Formula; Symmetry; Case; Theory; Remark; Result
Zn/Si co-substituted wurtzite GaN with cation-site fractions of 8.33% Zn and 8.33% Si; -; (0001) film, εxx = εyy = +2%, single SQS cell (Ga₄₀Zn₄Si₄N₄₈), single ferroelectric domain; LDA; the same calculation in r2SCAN+rVV10 missed its lab check; piezoelectric modulus d33,f of a laterally clamped film along the surface normal 2.87 pm/V
cubic Y2O3; Ia-3; P on O's site; DD-RSH-CAM; -; "shortest P–O bond length, q = +5 1.57 Å; P off-site displacement, q = +5 2.36 Å; shortest P–O bond length, q = +1 1.73 Å; P off-site displacement, q = +1 1.48 Å; shortest P–Y bond length, q = -1 2.50 Å; P off-site displacement, q = -1 0.59 Å"